Computed values

According to r²SCAN, an interstitial Ag atom in rhombohedral lanthanum aluminium oxide [R$\bar{3}$c] has a Q$_{Bader}$(Ag), q = +3 of 1.04 e, a Q$_{Bader}$(Ag), q = +2 of 0.82 e and a Q$_{Bader}$(Ag), q = +1 of 0.56 e.
According to LAK on r2SCAN geometries, Br-doped wurtzite CdSe (P6₃mc) with Br on 1.39% of the Se sites (2.4×10²⁰ cm⁻³) (non-SOC calculation, ordered array of charge-neutral dopants, undoped r2SCAN+rVV10 cell parameters) (remark: not checked against measurements) has an ε$_F$ − ε$_c$ for the undoped host with a jellium background at matched electron concentration of 0.740 eV.
According to ωB97M-V/SMD//B3LYP-D4, TS1 of aqueous Si-Si oxidation by HO$_2$⁻ in the Si cluster model SiH$_2$(SiH$_3$)-SiH$_3$ (4 further explicit waters, etchant at 1 mol/L, multistep oxidation; at this point: Si-O forms) has a WBI(Si–Si_leaving) of 0.99, a net atomic charge of the silicon centre from intrinsic atomic orbitals of 0.20 e and an IAO-derived partial atomic charge on the Si being displaced of 0.45 e.
According to rev-vdW-DF2, the splitting of surface-bound CH$_3$OH into surface-bound CH$_3$O and H on the ruthenium (0001) surface already carrying 1.9 cyclopentadienyl ligands per square nanometer (surface cell area 1.59 nm²) has an O-H bond length in the transition state (breaking bond) of 1.40 Å, a ν‡ (magnitude of the imaginary frequency, fixed slab) of 1086 cm⁻¹, a net atomic Bader charges summed over the adsorbate in the transition state of -0.39 e and a ZPE(TS) − ZPE(reactant state) of -0.23 eV.
According to PBEsol on rescaled r2SCAN geometries, a free-standing 1.16 nm thick (101) film of Al3Hf [I4/mmm] (D022 structure, 13 atomic layers, both faces Al-terminated and cut 0.90 Å above the next Al layer, 300 K, current along [1-1-1]) (remark: not checked against measurements; partly reconstructed from the ideal cut) has a ballistic conductance per unit width of 5.15 G₀/nm, an area-normalized ballistic conductance of 0.343 ×10¹⁵ S/m², a ratio of ballistic conductance per cross-sectional area to that of the bulk of 0.708 and a relative conductivity σ/σ$_{bulk}$ (constant-τ approximation, same τ for both) of 0.562.
According to rev-vdW-DF2, a single Sb-for-Si substitution 2.8 Å deep in the Si/Ti-terminated C54-TiSi$_2$(131) slab (axis convention a < b < c) (remark: this method missed its lab check on pure metals) has a ΔE$_{sub}$ (Sb from SbH$_3$(g) − 3/2 H$_2$(g), Si to Si(s)) of -0.34 eV and an energy change on moving the impurity to this site from an equivalent site 4.6 Å below the surface of 0.07 eV.
At the r2SCAN ΔSCF level, Ge on a lattice site complexed with Mg on a lattice site in cubic C (carbon) [Fd$\bar{3}$m] (charge 0, atom: Mg with 9 C at 1.83 to 2.12 Å and 1 Ge at 2.22 Å, part of the defect) (remark: such values missed their lab check, which had only other elements; one k-point can split like atoms by about 0.3 eV; the frozen core may make Mg's shifts 10 to 20% too large) shows a Mg 2p core-level binding energy shift relative to substitutional Mg on the C site in charge state -2 of 4.71 eV, a Mg 2p initial-state CLS vs. Mg_C (q = -2) of 4.60 eV and a core-hole screening contribution to the Mg 2p binding-energy shift with respect to substitutional Mg_C with charge -2 of 0.11 eV.
According to r2SCAN ΔSCF on r2SCAN+rVV10 geometries, a Xe atom (no bond to the surface) of reacted XeF2 (split into Xe (with no bond to the surface) and 2 × F (on Ge)) on (2×1)-reconstructed Ge(100) surface with one Ge–OH and one Ge–H per dimer, all Ge–OH on the same side of the row (surface concentration Γ = 0.78 nm⁻²) (remark: its lab check passed, but had no case like this; other products may be lower) has a Xe 3d5/2 binding energy (referenced to the vacuum level of the adsorbate-free surface, calibrated to one measured line) of 675.09 eV.
According to r2SCAN+rVV10, a free-standing (001) film of 6 cation layers cut from polar orthorhombic (Pca21) Hf0.5Zr0.5O2 (polar axis c, Hf and Zr in alternate planes, 1×2 cell, with 2 × (OH⁻ added on the positive face and H⁺ added on the negative face), doped with 2 In for Hf and 1 O vacancy per 53 Å² cell, dopants in the middle layers) (remark: not checked against measurements; includes a rearrangement of a face) has a solution energy per indium atom from bixbyite In$_2$O$_3$, releasing monoclinic HfO$_2$ of 0.252 eV per In.
At the GGA-PBEsol level, a W adatom on Hf(0001) (remark: the same calculation in r2SCAN+rVV10 missed its lab check on barriers; the search for paths was incomplete; a lower route may have been missed; functionals disagree on its spin) shows an E$_d$ (hopping, easiest direction) of 0.282 eV.
According to r2SCAN-D4//ωB97X-D3(BJ), the gas-phase reaction e + Mn(NH₂)(CO)₃ → NH₂⁺ + Mn(CO)₃ + 2e (remark: not checked against measurements; the double hybrid and the other functionals disagree) has a thermochemical onset at 0 K of 14.52 eV.
According to LDA, rock-salt MgO with 1 Ge on Mg sites and 1 Mg vacancy in a 16-formula-unit supercell (lowest-energy configuration located, stress-free, space-group symmetry I4/mmm, a$_{pc}$ ≤ b$_{pc}$ ≤ c$_{pc}$, clamped single domain at 0 K) (remark: the same calculation in r2SCAN+rVV10 missed its lab check; r2SCAN+rVV10 misses the rise in permittivity seen in real (Be,Mg)O films) has a mean static dielectric constant ε$_0$ of 10.2, a total (electronic + ionic) dielectric constant along a of 10.7, a static ε$_r$ along b of 10.7 and a static dielectric constant along c of 9.12.
According to HSE06 on r2SCAN geometries, a Zn atom (bonded to 6 O; 3.59 Å from the defect) at interstitial H (charge -1; as H on metal; nearest metals In at 1.8 Å, In at 2.2 Å, Zn at 2.8 Å, In at 3.2 Å and Ga at 3.4 Å) in amorphous indium gallium zinc oxide with an atomic ratio of In:Ga:Zn = 3:2:1 (remark: such values missed their lab check; a learned potential made the glass; usually not the lowest form at this charge) has a ⁶⁷Zn quadrupole coupling C_Q (eQV_zz/h) of 20.5 MHz.
At the HSE06 on r2SCAN geometries level, an O atom (bonded to 1 Ga and 2 Zn; 3.67 Å from the defect) at interstitial H (charge +1; as a hydroxyl; nearest metals Zn at 2.4 Å, Ga at 2.5 Å, In at 2.7 Å, In at 2.7 Å and In at 3.0 Å) in amorphous indium gallium zinc oxide with an atomic ratio of In:Ga:Zn = 5:1:6 (remark: such values missed their lab check; a learned potential made the glass; includes a lasting rearrangement of the glass) shows a NQCC C_Q for ¹⁷O of 3.73 MHz.
According to r2SCAN+rVV10, a C atom (in C2H5Zn; bonded to 2 H, C and Zn) of the adsorbed product of the step O-H* + ZnEt2 → O-ZnEt* + C2H6 on GaN(0001) with H$_2$O adsorbed on a quarter of the first-layer Ga atoms and OH on all the others (surface concentration Γ = 0.95 nm⁻²) (remark: the slab has an unscreened polarization field; the surface is metastable, as it has a lower form; the product may have lower forms) has an interatomic distance between bonded C and H atoms of 1.09 Å, an interatomic distance between bonded C atoms of 1.53 Å, an interatomic distance between bonded C and Zn atoms of 1.95 Å and a vertical offset Δz from the highest non-H atom of the pre-adsorption surface of 3.0 Å.
At the harmonic transition-state theory on optB88-vdW//rev-vdW-DF2 level, the reaction cyclo[C(CH$_2$CH$_3$)CH$_2$CH$_2$CHCH]* → EtCpH* + H* on Rh(100) (EtCpH: 1-ethylcyclopentadiene) (remark: the same calculation in rev-vdW-DF2 missed its lab check on barriers) shows a 200 °C forward rate constant, log10(k/s⁻¹) of 10.8, a 300 °C forward rate constant, log10(k/s⁻¹) of 11.1, a 400 °C forward rate constant, log10(k/s⁻¹) of 11.3 and a lg(k$_{rev}$/s⁻¹) at 300 °C, site-normalised, unit coverages of 6.8.
According to HSE06-D3(BJ)//r2SCAN+rVV10, the etch step (*Si)2(*SiH)Si(NH2) + HCl(g) → (*Si)2SiCl(NH2) + *SiH2 (HCl breaking the Si-Si dimer bond) on silicon (100)-(2×1) surface whose dimers each carry one NH$_2$ and one H, with NH$_2$ always on the same side of the row (1.18 nm² surface cell) (remark: not checked against measurements; a proton is already shared or passed in the adsorbed state) has an initial-state adsorption energy E$_{ad}$ (negative for binding) of -0.97 eV.
At the rev-vdW-DF2 on r2SCAN+rVV10 geometries level, a single B atom on a pristine freestanding 1H-WS$_2$ monolayer (at the landing position) (remark: bonds of the sheet break open) shows a total magnetization of 1 μ_B.
According to ωB97M-V//ωB97X-D3(BJ), the gas-phase reaction SiH$_2$ClCH$_3$ + H$_2$ → SiH$_3$Cl + CH$_4$ has an Eckart-barrier tunneling enhancement factor at the highest saddle point at 100 °C of 3.6, an Eckart-barrier tunneling enhancement factor at the highest saddle point at 200 °C of 2, an Eckart-barrier tunneling enhancement factor at the highest saddle point at 300 °C of 1.6 and an Eckart-barrier tunneling enhancement factor at the highest saddle point at 400 °C of 1.4.
At the r2SCAN+rVV10 level, the band of the symmetric N-C stretch of CH3 bonded to N (3 modes per cell) at the reacting site after the step Zr-O-H* + Hf(NMe2)4 → Zr-O-Hf(NMe2)3* + HNMe2 (earlier: ZrCl4 binds at O-H and loses Cl as HCl, then H2O replaces the grafted group's Cl with OH, releasing HCl (three times)) on (101) surface of α-cristobalite SiO$_2$ with 4.9 Q³ silanols/nm² (cell area 1.6 nm²) (remark: the product may have lower forms) shows an average length of the stretching bonds of 1.454 Å, a Cartesian spring constant between the bonded atoms along the internuclear axis of 19.8 eV/Å² and a portion of the band attributable to the stated motion of 77 %.
According to r²SCAN, a Sc-on-Nb substitution in tetragonal NbAl$_3$ (niobium trialuminide) [I4/mmm] (remark: not checked against measurements) has a solution energy of Sc relative to bulk Sc and bulk Nb of 0.73 eV.
At the HSE06-D3(BJ)//r2SCAN+rVV10 level, the reaction Ni(OCH3)* + F* → Ni vacancy + NiF(OCH3)(g) at a top Ni atom (originally bonded to 5 F) on NiF2(110) (1.20 nm² cell) (remark: not checked against measurements) shows an energy change on desorption of the etch product of 5.24 eV.
According to r²SCAN, a Ga atom (bonded to 4 O; to 5 O without the defect; 3.54 Å from the defect) at interstitial H (charge -1; as H on metal; nearest metals Ga at 1.5 Å, Ga at 2.4 Å, Ga at 2.6 Å, Ga at 3.0 Å and Ga at 3.1 Å) in amorphous Ga-Zn mixed oxide with a molar Ga-to-Zn ratio of 5:1 (remark: such values missed their lab check; a learned potential made the glass; usually not the lowest form at this charge) has a ⁷¹Ga quadrupolar coupling constant C_Q of -23.7 MHz and an electric field gradient asymmetry parameter of 0.46.
According to r2SCAN+rVV10, an isolated slab with 10 metal-atom layers built from bulk ferroelectric Pca21 Hf$_{0.5}$Zr$_{0.5}$O$_2$ in the (111) orientation (P$_s$ along c, interleaved Hf and Zr atomic layers, H⁺(ads) on the negative surface and OH⁻(ads) on the positive, 1 each per 45 Å² cell) (remark: not checked against measurements) has an effective coordination number (ECoN) of cation layer 1 from the positive polar face of 6.0, an effective coordination number (ECoN) of cation layer 2 from the positive polar face of 6.7, an effective coordination number (ECoN) of cation layer 3 from the positive polar face of 6.8, an effective coordination number (ECoN) of cation layer 4 from the positive polar face of 6.8, an effective coordination number (ECoN) of cation layer 5 from the positive polar face of 6.8 and an effective coordination number (ECoN) of cation layer 6 from the positive polar face of 6.8.